DFT results

We ran r2SCAN on T2-W5SiB2 and found that its volume is 13 Å³/atom.